Compound; System; Method; Remark; Result
hydroxylated α-Al₂O₃(11̄02) (4.1 terminal OH/nm², 4.1 bridging OH/nm²); "S atom (bonded to H and C, and to Al of the surface; accepting an H bond from O, donating an H bond to O) of intact adsorbed EtSH, at a coverage of 0.82/nm²"; HSE06 ΔSCF on r2SCAN+rVV10 geometries; "not checked against measurements; at best metastable, as a reacted form is lower"; S 2p3/2 CLS (ref. S bonded to H and C in EtSH gas) -1.34 eV
bare Ru(0001) slab; S atom (bonded to C, and to Ru of the surface) of intact adsorbed COS, at a coverage of 0.99/nm²; r2SCAN ΔSCF on r2SCAN+rVV10 geometries; "not checked against measurements; at best metastable, as a reacted form is lower"; "S 2p3/2 binding energy shift relative to S bonded to C in gas-phase COS (work function of the adsorbate-free surface added) -2.01 eV; S 2p3/2 BE shift, initial-state part (adsorbate-free surface WF added, reference: S bonded to C in gas-phase COS) 1.40 eV; S 2p3/2 BE shift due to final-state effects, referenced to S bound to C in COS vapor (WF of the adsorbate-free surface added to the BE) -3.41 eV"
clean m-ZrO₂(1̄11); "S atom (in C4H9S; bonded to C, and to Zr of the surface; accepting an H bond from O) of reacted BuSH (split into C4H9S (on Zr) and H (on O)), at a coverage of 0.75/nm²"; PBEsol ΔSCF on r2SCAN+rVV10 geometries; "not checked against measurements; other products may be lower"; core-level S 2p3/2 binding-energy shift (relative to S bonded to H and C in gaseous BuSH) -2.56 eV